DFT results

Ni₅Ge₃ [C2/c], (111)-oriented surface, no spin | r²SCAN | work function 4.8 eV
ZrGeSi [Cmcm], (151)-oriented surface | GGA-PBEsol | work function 4.2 eV